When Hf3GeO8 (#65) is calculated with LAK, the computed band gap is 3.27 eV.
When Ag2CuSn (#31) (applied [001]–[100] shear of +6.75%) is calculated with PET-OMAD-S (machine-learned potential), the total energy per atom referenced to zero strain is 7.840 meV/atom and the shearing stress (τ) is 2.216 GPa.
We ran LDA on GaAlNSb (#160) (remark: doubtful) and found that its DOS within ~0.2 eV of E_F is 0.240 states/eV per atom and its ⟨v_F⟩ is 9.048 10⁵ m/s.
We ran PBEsol on a freestanding sheet of SnZnTe2 (remark: doubtful) and found that its ionisation energy is 5.64 eV.
When RuCoSi4 (#166) is calculated with MACE-MPA-0 (machine-learned potential), the elastic constant C11 is 198.0 GPa, the elastic constant C12 is 142.7 GPa, the elastic constant C13 is 149.6 GPa, the elastic constant C33 is 218.7 GPa and the elastic constant C44 is 30.26 GPa.
When V3CrO8 (#65) (biaxial ε_∥ = +1.5%, (001) plane) is calculated with MACE-MPA-0 (machine-learned potential), the V/N is 10.4 Å³ per atom.
When Hf2CN (#166) ((0001) biaxial strain, ε_∥ = +1%, ε_⊥ = 0) is calculated with MACE-MPA-0 (machine-learned potential), the total energy per atom referenced to zero strain is 5.017 meV/atom and the avg. in-plane stress (+ = tension) is 6.492 GPa.
We ran rev-vdW-DF2 on ZnB4Sn (#47) (under 4 GPa) and found that its DOS within ~0.2 eV of E_F is 0.237 states/eV per atom.